Compound & Symmetry & Theory & ΔE$_{f}$ [eV/atom] \\
\hline
Sc$_{3}$N & C2/m, No. 12 & r2SCAN & -1.08 \\
CoRu$_{3}$Ga$_{4}$ & P4/mmm, No. 123 & r2SCAN & -0.29 \\
CaCeEuYBi$_{2}$Au$_{2}$O$_{12}$ & P1, No. 1 & r2SCAN & -2.14 \\
Sn$_{3}$Si$_{3}$Bi & P$\bar{3}$m1, No. 164 & r2SCAN & 0.20 \\
La$_{3}$Nb$_{2}$Ge$_{2}$ & Pmma, No. 51 & r2SCAN & -0.48 \\
BaY$_{2}$TiO$_{6}$ & P4$_{2}$/n, No. 86 & r2SCAN & -3.52 \\
Ti3B2 & Cmmm & r2SCAN & -0.66 \\
V$_{4}$MnNi$_{10}$ & Immm, No. 71 & r2SCAN & -0.20 \\